Calculated properties

r²SCAN with HSE06's shift run on amorphous Hf57Ta22Al21 oxide (remark: a learned potential made the glass) finished: theoretical optical band gap Eg from the Tauc plot = 4.988 eV, refractive index at 633 nm = 2.046
HSE run on amorphous La2O3, interstitial C, mean over sites (remark: this method failed its lab check; a learned potential made the glass) finished: transition level (2+/2−) above Ev = 3.50 eV, transition level (2+/2−) below Ec = 1.29 eV, transition level (2+/3−) above Ev = 3.51 eV, transition level (2+/3−) below Ec = 1.28 eV
r²SCAN+rVV10 run on a-In₀.₉Zn₀.₁O₁.₄₅ (remark: a learned potential made the glass) finished: ⟨Z*⟩ of In = 3.23 e, ⟨Z*⟩ of O = -2.15 e, ⟨Z*⟩ of Zn = 2.15 e
r²SCAN+rVV10 run on a-Zr₀.₉Ta₀.₁O₂.₀₅ (remark: a learned potential made the glass; this method failed its lab check; its conductivities tend to be low) finished: κAF at 300 K = 0.999 W/(m·K), thermal diffusivity (300 K) = 0.400 mm²/s
r²SCAN+rVV10 run on a-Zn₀.₃₆Sn₀.₃Ga₀.₂₉In₀.₀₅O₁.₄₇ (remark: a learned potential made the glass; this method failed its lab check; its conductivities tend to be low) finished: AF thermal conductivity at 600 K = 0.928 W/(m·K)
HSE run on amorphous HfAl2O5, O vacancy (remark: this method missed its lab check; a learned potential made the glass; only 5 of 12 sites gave a value) finished: 1σ site-to-site variation in the vertical trap level above EV, charge state change -1 to -2 = 0.27 eV
r²SCAN+rVV10 run on a-La₀.₅₃Hf₀.₂₃Zr₀.₁₇Si₀.₀₇O₁.₇₃₅ (remark: a learned potential made the glass; this method failed its lab check; its conductivities tend to be low) finished: AF thermal conductivity at 600 K = 0.819 W/(m·K)
r²SCAN with HSE06's shift run on a-Ge₃₉Sb₂₈Se₃₃ (remark: a learned potential made the glass) finished: refractive index at 1550 nm = 4.349